We ran PET-OMat-S (machine-learned potential) on UPAs (P4/nmm) and found that its frequency of the lowest Γ-point optical mode (negative values denote imaginary frequencies) is 72.21 cm⁻¹.
When WPt4Ag3 (I4/mmm) is calculated with PBEsol, the frequency of the lowest Γ-point optical mode (negative values denote imaginary frequencies) is 76.97 cm⁻¹.
When Ti4N2O5 (I4cm) is calculated with r2SCAN, the frequency of the lowest Γ-point optical mode (negative values denote imaginary frequencies) is 70.29 cm⁻¹.
We ran PBEsol on ordered AuAl0.5Ga0.5O2 (R-3m) and found that its frequency of the lowest Γ-point optical mode (negative values denote imaginary frequencies) is 55.80 cm⁻¹.
When CaPt2ZnGa (P4/nmm) is calculated with PBEsol, the frequency of the lowest Γ-point optical mode (negative values denote imaginary frequencies) is 47.25 cm⁻¹.
When Ga2Al4Sb3As3 (Cm) is calculated with MACE-MPA-0 (machine-learned potential), the frequency of the lowest Γ-point optical mode (negative values denote imaginary frequencies) is 49.56 cm⁻¹.
When AgCu5 (P2/m) is calculated with r2SCAN, the frequency of the lowest Γ-point optical mode (negative values denote imaginary frequencies) is 69.02 cm⁻¹.
We ran PET-MAD-S 1.6 (machine-learned potential) on Zn4Be3Se3Te4 (R3m) and found that its frequency of the lowest Γ-point optical mode (negative values denote imaginary frequencies) is 30.21 cm⁻¹.